DFT results

Be4(NO3)6O crystal, molecular crystal, space group Pa-3, 8 formula units per primitive cell | rev-vdW-DF2 (remark: this method missed its lab check on differences between like compounds) | ZPE correction to the sublimation energy -4.2 kJ mol⁻¹
gallium- and yttrium-codoped wurtzite AlN, with 8.33% and 8.33% of cation sites occupied, respectively, stress-free, one quasi-random Al40Ga4Y4N48 cell, lowest unconstrained path found for polarization reversal in 48 formula units | HSE06 on r2SCAN+rVV10 geometries (remark: not checked against measurements) | energy barrier to polarisation reversal, ΔEb 74.4 meV per formula unit
missing oxygen atom near the interface of o-HfO2(100) on a-SiO2, 5.7 Å into the orthorhombic HfO2 from interface 2, at a site bonded to 3 Hf | HISS (remark: one site in one model; a nearby site is lower; a lower state of another sort isn't counted; the same calculation in HSE06 missed its lab check) | ε(+2/+1) above the valence band of orthorhombic-phase HfO2 4.29 eV
the reaction Ti(CH3CH(CH3)O)4(g) + 4 SiH3Cl(g) → TiSi2(s) + 4 CH3C(CH3)O(g) + 2 SiCl2(g) + 8 H2(g) | ωB97M(2) with measured sublimation enthalpies and rev-vdW-DF2's formation energy of the solid (remark: the same calculation in ωB97M-V missed its lab check) | ΔH_298K for the reaction 7.29 eV
clean (-111) surface of monoclinic ZrO2, ordered monolayer of the phosphonic acid C12H11O3P (R-PO(OH)2 → RPO3H* + H*, R = biphenyl-4-yl, H* on a surface anion), 2.25 molecules per nm², 1 per cell | rev-vdW-DF2 (remark: protons moved, so the layer isn't quite the equation's product) | mean molecule–substrate bond count 3 per molecule | average distance from the adsorbate's O to the surface Zr atoms it is bonded to 2.19 Å
Mo (space group No. 229), ordered Re-for-Mo substitution (1 per 16 Mo sites), neutral Mo15Re cell of symmetry Pm-3m, in tension along [100], other stresses relaxed | DFT (PBEsol) | tensile stress (true) at 1% extension 3.99 GPa | tensile stress (true) at 2.5% extension 9.67 GPa | tensile stress (true) at 5% extension 17.7 GPa | tensile stress (true) at 7.5% extension 23.4 GPa | tensile stress (true) at 10% extension 27.4 GPa | tensile stress (true) at 11.2% extension 28.5 GPa
an extra Ag atom in organosilicate glass (SiCOH) with one methyl group to three Si, charge +1, mean over cells' lowest sites | r2SCAN meta-GGA (remark: this method missed its lab check; the glass is a bond-switching model) | shortest Ag–X distance (X = any atom) 2.34 Å
solid Mg(C13H19N2)2 (C13H19N2 has SMILES CC(C)N=c1cccccc1[N-]C(C)C), molecular crystal, space group P21/c, 4 formula units per primitive cell | rev-vdW-DF2 (remark: this method missed its lab check on differences between like compounds; this functional's sublimation energies depend on the pseudopotentials) | E_sub (no ZPE or thermal corrections) 166.8 kJ mol⁻¹ | Δ_subH at 298 K (approximated by static Δ_subE − 2RT) 161.8 kJ mol⁻¹ | E(unrelaxed isolated molecule) − E(crystal per molecule) 171.0 kJ mol⁻¹ | ΔE_intra (crystal conformation → relaxed gas-phase conformation) -4.2 kJ mol⁻¹
InAlP2 (P-4m2) with 6.25% of the P sites occupied by Te (1.4×10²¹ cm⁻³), ordered alloy, periodic array of neutral dopants, at the undoped r2SCAN lattice, no spin-orbit coupling | LAK on r2SCAN geometries (remark: not checked against measurements; the sampled k-points may miss some valleys) | EF relative to the CB edge (undoped host, equal number of excess electrons, jellium countercharge) 0.355 eV
polar Pca2₁ HfO2 containing Mg on 6.25% of cation sites together with compensating O-site vacancies on 3.12% of O sites, (001) film at -2% biaxial strain, one quasi-random Hf30Mg2O62 cell, uniform polarization reversal with oxygen crossing the cation planes, through Pbcm | DFT (PBEsol) (remark: not checked against measurements) | energy barrier to polarisation reversal, ΔEb 144.8 meV per formula unit | ΔE between final and initial polarization states, E_final − E_initial, with dopants kept on their original sites 16.9 meV per formula unit | half the switched polarization along c 69.0 μC/cm2
BiSbTe3 (space group P2/m), Mo on Bi's site, an ordered alloy | HSE06 hybrid DFT | nearest-neighbour distance dNN of Mo (neighbour: Te), charge 0 2.83 Å | Mo displacement from the ideal lattice site, charge state 0 0.27 Å
intermediate in the insertion RuCl2(CO)3(g) + SiCl2(g) → Ru(SiCl3)Cl(CO)3(g), singlet, with both the old and the new bonds | PW6B95-D3(BJ)//ωB97X-D3(BJ) (remark: not checked against measurements) | H(298 K) − ΣH(free reactants, 298 K) -233.7 kJ mol⁻¹
AlN(10-10), with one NH2 on each top Al and one H on each top N, Al atom (bonded to 3 Cl, and to 2 N of the surface) of intact adsorbed AlCl3, coverage 1.08 per nm² | r2SCAN ΔSCF on r2SCAN+rVV10 geometries (remark: its lab check passed, but had no case like this; its calibration, in a metal, may not carry over) | Al 2p3/2 core ionization energy (relative to the vacuum level of the surface with no adsorbate, calibrated using one experimental peak) 78.44 eV
Au at the Σ5 (001) twist grain boundary in fcc Cu, substituting on the most compressed Cu site, one solute atom per 0.64 nm² | r2SCAN meta-GGA (remark: this method missed its lab check) | solute segregation energy, referenced to a substitutional site in bulk Cu (negative values favour segregation) 0.02 eV
the reaction Ni(CH2CHCH2)(Cp)* → Ni(CH2CHCH)(Cp)* + H* on Si-terminated NiSi2(111) precovered with 5.2 CH3 per nm², 1.15 nm² cell | rev-vdW-DF2 (remark: this method missed its lab check on clean surfaces' barriers; it binds differently on the clean surface) | change in transition-state energy from the clean surface, with both energies relative to the gas 0.97 eV
amorphous In-Ga oxide (In:Ga = 2:1), O atom (of a hydroxyl; neighbours In at 2.16 Å (which has 5 O), In at 2.21 Å (6 O); H at 0.971 Å; 0.97 Å from the defect) at interstitial H (charge -1; as a hydroxyl; nearest metals In at 2.8 Å, In at 2.9 Å, Ga at 2.9 Å, In at 3.0 Å and In at 3.1 Å) | r2SCAN ΔSCF (remark: a learned potential made the glass; metals trap two of the electrons, and in HSE06 such forms are almost never as stable as charge +1; includes a lasting rearrangement of the glass; without the cell's charged background, about 0.2 eV higher per unit of positive charge) | O 1s XPS binding energy shift vs. the mean over O atoms in the defect-free film 1.38 eV
Cu diffusion along the Ir(111)/N-terminated TiN(111) coincidence interface, matched at 16:13 surface cells, rotated by 13.9°, TiN strained by 0.8% and 0.8% | RPBE (remark: the same calculation in r2SCAN missed its lab check; an idealized interface) | relative energy of substitutional Cu, referenced to the most stable Cu state there 0.04 eV | energy penalty for Cu as an interstitial or interstitialcy relative to its most stable state there 0.00 eV
otherwise H-saturated Si(111) surface, band of the rock of SiH2 bonded to Cl and Si (mixed with the motion of the slab's own bonds; one mode per cell) at the reacting site after the step SiH2Cl2(g) → SiH2Cl* + Cl* (at two neighbouring top atoms (bare Si and bare Si)), 1.2 nm² cell | DFT (PBEsol) (remark: the product may have lower forms) | harm. freq. 456 1/cm
free-standing (100) slab of polar orthorhombic (Pca21) HfO2 with 6 cation layers, polar axis c, with 2 × (O replaced by 2 F) on each face per 25 Å² cell | r2SCAN on r2SCAN+rVV10 geometries (remark: not checked against measurements; the bare film is only metastable) | E(products) − E(reactants) per O replaced by 2 F when the clean slab reacts with HF and liberates H2O -2.315 eV
gaseous Mo(CO)5(thf)⁻, in loosely held pieces, anion of: pentacarbonyl(tetrahydrofuran)molybdenum | ωB97M-V//ωB97X-D3(BJ) | spin multiplicity of the lowest electronic state 2
the reaction cyclo[CCCH2CH2CHCHCH2CH2]* → cyclo[CCCH2CH2CCHCH2CH2]* + H* on Ir(100) | RPBE//rev-vdW-DF2 | ETS − EIS, with the adsorbed reactant as initial state 0.26 eV
HCl-induced Zr–O bond scission in Zr(OH)3-OSi(OH)3 (a cluster representing zirconium silicate) in water, 3 further explicit waters, etchant at 1 mol/L, its parts already together, a path on which the metal first binds the new group | ωB97M-V/SMD//B3LYP-D4 (remark: this method missed its lab check; includes the metal's uptake of water; the metal may hold too few waters; forms with a further bridge, which can be much lower, were left out) | free energy of the second transition state (2 hydrogen transfers) with respect to the isolated reactants at 25 °C -37.1 kJ mol⁻¹
a-SiO2 surface, F surface density 4.1 nm⁻², etch step (*O)SiF3 + Cl(g) → *O• + SiClF3(g) (Cl• breaking the last Si-O back bond, from the Si side; once the site has reacted with 1 HF), at a site where one Si atom starts bonded to F at 1.56, F at 1.56, F at 1.57, O at 1.60 Å, 1.45 nm² cell | rev-vdW-DF2//r2SCAN+rVV10 (remark: not checked against measurements; one patch of a glass that a learned potential made; one site of one small amorphous model; the surface is metastable, as it has a lower form) | product desorption energy 0.44 eV
free sheet of graphene, one impact of a neutral 25 eV Ne atom, incident along the normal, aimed at a point 0.1 Å from the highest C atom, on a line that passes 0.10 Å from C at the top and 1.36 Å from C at the top, slab at 0 K, at the moment of the greatest force on the projectile | r2SCAN molecular dynamics (remark: one trajectory, not a mean) | total force on the impinging particle 37.0 eV/Å | internuclear distance between the projectile and the closest C atom 1.18 Å | instantaneous penetration depth of the projectile from the topmost host atom (negative above it) -0.91 Å | kinetic energy E_kin of the bombarding particle 4.39 eV